DFT results

Crystal; Symmetry; System; Functional; Electron affinity χ [eV]
AuYO(100) slab; P4/nmm; 7.6 Å film; GGA-PBEsol; 3.32